Simulation summary

[PBEsol] Al1 Ba1 Ga1 O4 (P1, #1) (remark: doubtful: the cell and its end members may not have kept one structure): ΔH_mix relative to BaAl2O4 (C2) and BaGa2O4 (C2) = 5.425 meV per atom